{"compound": "RuVO4", "space_group": "Cmmm, #65", "method": "SevenNet-0 (machine-learned potential)", "remark": "doubtful: it relaxed to a cell whose proportions differ from the given one's by over 8%", "G_VRH [GPa]": 66.54, "polycrystalline Young's modulus (Hill) [GPa]": 181.9}
{"compound": "ZrAlB4", "space_group": "Pmmm, #47", "method": "PET-OMat-S (machine-learned potential)", "G_VRH [GPa]": 126.6, "polycrystalline Young's modulus (Hill) [GPa]": 309.9}
{"compound": "CdHg2Se3", "space_group": "Imm2, #44", "method": "Stillinger-Weber (force field)", "G_VRH [GPa]": 22.47, "polycrystalline Young's modulus (Hill) [GPa]": 58.96, "Poisson's ratio (Hill)": 0.312, "longitudinal sound speed in the polycrystalline material [km/s]": 3.328, "speed of sound (shear waves, polycrystal) [km/s]": 1.740, "Debye temperature ΘD from the average sound velocity [K]": 190.9}
{"compound": "ordered Zr0.5Ti0.5Nb2Si6", "space_group": "P2, #3", "method": "PET-MAD-S 1.6 (machine-learned potential)", "G_VRH [GPa]": 129.9, "polycrystalline Young's modulus (Hill) [GPa]": 302.9, "Poisson's ratio (Hill)": 0.166, "longitudinal sound speed in the polycrystalline material [km/s]": 7.805, "speed of sound (shear waves, polycrystal) [km/s]": 4.941, "Debye temperature ΘD from the average sound velocity [K]": 660.6}
{"compound": "CuSbBr4", "space_group": "P2/m, #10", "method": "LDA", "G_VRH [GPa]": 10.28, "polycrystalline Young's modulus (Hill) [GPa]": 28.10, "Poisson's ratio (Hill)": 0.367, "longitudinal sound speed in the polycrystalline material [km/s]": 3.030, "speed of sound (shear waves, polycrystal) [km/s]": 1.389}
{"compound": "GeTi2O6", "space_group": "C2, #5", "method": "SevenNet-0 (machine-learned potential)", "G_VRH [GPa]": 16.52, "polycrystalline Young's modulus (Hill) [GPa]": 37.48, "Poisson's ratio (Hill)": 0.135, "longitudinal sound speed in the polycrystalline material [km/s]": 3.841, "speed of sound (shear waves, polycrystal) [km/s]": 2.496, "Debye temperature ΘD from the average sound velocity [K]": 308.7}
{"compound": "Hf2VTiSi4", "space_group": "Pm", "method": "SevenNet-0 (machine-learned potential)", "G_VRH [GPa]": 56.94, "polycrystalline Young's modulus (Hill) [GPa]": 151.4}
{"compound": "Fe2IrNi5", "space_group": "I4/mmm", "method": "SevenNet-0 (machine-learned potential)", "G_VRH [GPa]": 50.20, "polycrystalline Young's modulus (Hill) [GPa]": 136.8, "C11 [GPa]": 260.2, "C12 [GPa]": 97.24, "C13 [GPa]": 142.8, "C33 [GPa]": 208.8}
{"compound": "In5GaBi6", "space_group": "P-4m2, #115", "method": "PET-OMAD-S (machine-learned potential)", "G_VRH [GPa]": 13.18, "polycrystalline Young's modulus (Hill) [GPa]": 35.75, "C11 [GPa]": 61.24, "C12 [GPa]": 44.63, "C13 [GPa]": 32.29, "C33 [GPa]": 44.65}
{"compound": "Ga6P4SbAs", "space_group": "Pm, #6", "method": "PET-MAD-S 1.6+D3(BJ) (machine-learned potential)", "G_VRH [GPa]": 44.48, "polycrystalline Young's modulus (Hill) [GPa]": 110.7}
{"compound": "ordered Hg0.5Zn0.5Te", "space_group": "R3m, #160", "system": "on the lattice of CdZnTe2", "method": "LDA", "remark": "doubtful", "G_VRH [GPa]": 18.04, "polycrystalline Young's modulus (Hill) [GPa]": 48.42, "C11 [GPa]": 77.62, "C12 [GPa]": 39.33, "C13 [GPa]": 34.73, "C33 [GPa]": 87.24}
{"compound": "LiAg3I4", "space_group": "C2/m, #12", "method": "MACE-MPA-0 (machine-learned potential)", "G_VRH [GPa]": 9.19, "polycrystalline Young's modulus (Hill) [GPa]": 24.78}
{"compound": "Cu3Au-type Pt3Zn", "method": "CHGNet 0.3.0 (machine-learned potential)", "G_VRH [GPa]": 28.77, "polycrystalline Young's modulus (Hill) [GPa]": 82.52, "C11 [GPa]": 237.0, "C12 [GPa]": 194.4, "C44 [GPa]": 35.22, "Poisson's ratio (Hill)": 0.434}
{"compound": "Y2InN3", "space_group": "I4/mmm, #139", "method": "PET-OMAD-S (machine-learned potential)", "G_VRH [GPa]": 103.7, "polycrystalline Young's modulus (Hill) [GPa]": 255.3, "C11 [GPa]": 293.7, "C12 [GPa]": 73.33, "C13 [GPa]": 99.52, "C33 [GPa]": 293.6}
{"compound": "RuNiGeSi", "space_group": "Pm", "method": "SevenNet-0 (machine-learned potential)", "G_VRH [GPa]": 38.74, "polycrystalline Young's modulus (Hill) [GPa]": 107.8, "Poisson's ratio (Hill)": 0.392, "longitudinal sound speed in the polycrystalline material [km/s]": 5.254, "speed of sound (shear waves, polycrystal) [km/s]": 2.218, "Debye temperature ΘD from the average sound velocity [K]": 311.8}
{"compound": "ordered GaTe0.75S0.25", "space_group": "P3m1, #156", "method": "PET-OMat-S+D3(BJ) (machine-learned potential)", "G_VRH [GPa]": 16.29, "polycrystalline Young's modulus (Hill) [GPa]": 40.17, "C11 [GPa]": 74.85, "C12 [GPa]": 20.47, "C13 [GPa]": 7.77, "C33 [GPa]": 30.13}